Formula, Space group, System, Theory, Remark, Result
gallium monoarsenide (GaAs), "F-43m, no. 216", "ordered alloy formed by replacing 1 out of every 8 Ga atoms with Ge, neutral Ga7GeAs8 cell of symmetry F-43m, in tension along [111], other stresses relaxed", r2SCAN, -, dilatation at 1% applied strain in tension 0.4 %; dilatation at 2.5% applied strain in tension 1.2 %; dilatation at 5% applied strain in tension 2.6 %; dilatation at 7.5% applied strain in tension 4.3 %; dilatation at 10% applied strain in tension 6.0 %; dilatation at 12.5% applied strain in tension 8.0 %
cubic strontium titanium trioxide, -, "Ti-site Si, with the pure elements as reservoirs", r²SCAN with HSE06 band edges, not checked against measurements, "defect formation enthalpy with the Fermi energy at midgap 2.09 eV; energetically most favorable charge state, Fermi level halfway between VBM and CBM 0.00 e"
a-Al2O3/a-InGaZnO4 interface with a nearby oxygen vacancy, -, "2.5 Å into the amorphous InGaZnO4 from interface 2, at a site bonded to 1 Ga + 2 In + 1 Zn, Fermi level at the VBM of amorphous InGaZnO4, against O2 molecules", r2SCAN, one site in one model; a nearby site is lower; a lower state of another sort isn't counted; a lower structure may be missing; not checked against measurements, formation energy of the +2 charge state 1.06 eV
amorphous HfO2/amorphous InGaZnO4 heterostructure, -, O atom (bonded to 1 Zn at 1.96 Å and 2 Hf at 1.98 to 2.36 Å; 2.1 Å into the amorphous HfO2 from the interface) in a stack, PBEsol ΔSCF on HSE06 geometries, atoms' shifts narrowly missed their lab check; one small model of the interface; the band offset between the layers probably has the wrong sign, O 1s binding energy shift relative to the average inside the amorphous InGaZnO4 -0.92 eV; initial-state O 1s CLS (vs. a-InGaZnO4 interior average) -0.94 eV; final-state contribution to the O 1s core-level shift relative to the mean line inside the amorphous InGaZnO4 0.02 eV